Calculated properties

Formula & Space group & Case & measured & Functional & Remark & Result \\
\hline
orthorhombic Ba$_3$B$_2$As$_4$ & #19 & under 2 GPa & - & r2SCAN & - & orientationally averaged effective hole mass (harmonic average) 1.734 mₑ \\
rutile MoO$_2$ & #136 & - & formation enthalpy = -130 kcal/mol (tetragonal, TiO2 type, 298 K) & LDA & - & ΔE$_f$ -2.34 eV atom⁻¹ \\
monoclinic InGa$_3$N$_2$As$_2$ & #6 & uniaxial [010] strain of +1% & - & PBEsol & - & density of states N(E) averaged over approximately E$_F$ ± 0.2 eV 0.127 states/eV per atom \\
Ga2PCl & R3m & - & - & rev-vdW-DF2 & doubtful & orientationally averaged effective hole mass (harmonic average) 1.028 mₑ \\
trigonal Ga$_3$AlP$_3$Sb & #156 & - & - & PET-OMAD-S+D3(BJ) (machine-learned potential) & - & atomic volume 21.4 Å³/atom \\
rhombohedral SnGeSi$_2$O$_8$ & #160 & - & - & rigid-ion Morse (force field) & - & atomic volume 20.6 Å³/atom \\
monoclinic HfZr$_3$Se$_8$ & #12 & uniaxial [100] strain of +2.4% & - & PBEsol & - & E$_{strained}$ − E$_{unstrained}$ 2.513 meV/atom; stress along the uniaxial loading direction (positive for tension) 1.372 GPa \\
Zn2Cd3Sn3O8 & P4mm & at 3 GPa & - & r²SCAN+rVV10 & - & calculated electronic band gap 0.00 eV \\
monoclinic W$_3$NbSe$_2$Te$_6$ & #6 & - & - & r2SCAN & doubtful: it includes the strain energy of another functional's geometry & ΔE$_f$ -0.28 eV atom⁻¹ \\
tetragonal BaTiO$_3$ & - & - & band gap = 3.3 eV (perovskite, approximate) & GW (G0W0@LDA) & - & calculated electronic band gap 3.40 eV \\
hexagonal CaZrRh$_6$Si$_4$ & #191 & - & - & PBE & - & unit cell dimension a 5.485 Å; c lattice constant 7.373 Å; calculated density 7.444 g cm⁻³; average nearest-neighbor distance 2.542 Å \\
delafossite-type CuTaN$_2$ & - & - & - & PBE & - & orientationally averaged effective hole mass (harmonic average) 0.340 mₑ \\
SiGe & P-6m2 & +2% uniaxial strain along [11-20] & - & PBEsol & - & lowest q = 0 optical phonon frequency ν$_{opt}$ (minus sign if imaginary) 63.99 cm-1 \\
hexagonal ScRu$_2$ & #194 & - & - & PET-OMat-S (machine-learned potential) & - & ΔE$_f$ -0.37 eV atom⁻¹ \\
ReMoO6 & P4/mnc & - & - & MACE-MPA-0 (machine-learned potential) & - & elastic Debye temperature θ$_D$ 591.1 K \\
TmCrO3 & Pnma & - & - & PBE+U & - & atomic volume 11.1 Å³/atom \\